Calculated properties

At the SevenNet-0 (machine-learned potential) level, tetragonal intermetallic FePtCoNi5 (P4/mmm) shows a Voigt–Reuss–Hill shear modulus of 51.10 GPa, a VRH-averaged elastic modulus E of 141.9 GPa, an elastic modulus C11 of 255.1 GPa, an elastic modulus C12 of 197.8 GPa, an elastic modulus C13 of 197.3 GPa and an elastic modulus C33 of 227.8 GPa.

According to PBEsol, tetragonal CuAlSiSe4 (I-4) has a Voigt–Reuss–Hill shear modulus of 29.34 GPa, a VRH-averaged elastic modulus E of 73.01 GPa, an elastic modulus C11 of 72.96 GPa, an elastic modulus C12 of 35.10 GPa and an elastic modulus C13 of 34.96 GPa.

According to MACE-MPA-0 (machine-learned potential), rhombohedral intermetallic Y2PtAl3 (R-3m) has a Voigt–Reuss–Hill shear modulus of 58.18 GPa, a VRH-averaged elastic modulus E of 144.5 GPa, an elastic modulus C11 of 173.4 GPa, an elastic modulus C12 of 57.37 GPa, an elastic modulus C13 of 55.08 GPa and an elastic modulus C33 of 157.4 GPa.

At the PET-MAD-S 1.6 (machine-learned potential) level, monoclinic MgAuGaSe3 (magnesium gold gallium selenide) (Cm) shows a Voigt–Reuss–Hill shear modulus of 15.02 GPa, a VRH-averaged elastic modulus E of 40.85 GPa, an isotropic Poisson ratio (VRH) of 0.360, a longitudinal wave velocity of the polycrystalline aggregate of 3.441 km/s, a shear sound speed (polycrystalline) of 1.609 km/s and a ΘD (elastic) of 184.0 K.

At the PET-OMat-S (machine-learned potential) level, rhombohedral Mo2VC2 (molybdenum vanadium carbide) (R-3m) shows a Voigt–Reuss–Hill shear modulus of 115.0 GPa, a VRH-averaged elastic modulus E of 301.0 GPa, an elastic modulus C11 of 455.1 GPa, an elastic modulus C12 of 146.3 GPa, an elastic modulus C13 of 191.0 GPa and an elastic modulus C33 of 387.7 GPa.

According to MACE-MPA-0 (machine-learned potential), CoGeSi (F-43m) has a Voigt–Reuss–Hill shear modulus of 48.76 GPa, a VRH-averaged elastic modulus E of 132.7 GPa, an elastic modulus C11 of 204.6 GPa, an elastic modulus C12 of 135.3 GPa, an elastic modulus C44 of 61.29 GPa and an isotropic Poisson ratio (VRH) of 0.360.

At the PET-OMat-S (machine-learned potential) level, K2PtSeS (C2/c) shows a Voigt–Reuss–Hill shear modulus of 13.89 GPa, a VRH-averaged elastic modulus E of 36.10 GPa, a maximum zone-centre phonon frequency ω_max of the modelled cell of 297.8 cm^-1, an alloy formation enthalpy from the Immm parent compounds K2PtSe2 and K2PtS2 of 6.626 meV per atom, an isotropic Poisson ratio (VRH) of 0.300 and a longitudinal wave velocity of the polycrystalline aggregate of 3.186 km/s.

According to MACE-MPA-0 (machine-learned potential), trigonal In2GaNSb2 (P3m1) has a Voigt–Reuss–Hill shear modulus of 13.92 GPa, a VRH-averaged elastic modulus E of 38.41 GPa, an elastic modulus C11 of 70.00 GPa, an elastic modulus C12 of 47.92 GPa, an elastic modulus C13 of 37.67 GPa and an elastic modulus C33 of 91.90 GPa.